DFT results

formula	symmetry	case	method	remark	ω_max(Γ) [cm-1]
CsBaBr3	Pnma	-	HSE06	without LO-TO splitting	143
Ba3Ti2S6	I4/mmm	-1% biaxial strain in the (001) plane	MACE-MPA-0 (machine-learned potential)	without LO-TO splitting	315
CuHg2InTeS3	P1	constrained to the CuHg2GaTeS3 lattice	MACE-MPA-0 (machine-learned potential)	without LO-TO splitting	300
AlInO2	I4mm	uniaxially strained by -1% along [110]	r²SCAN	without LO-TO splitting	658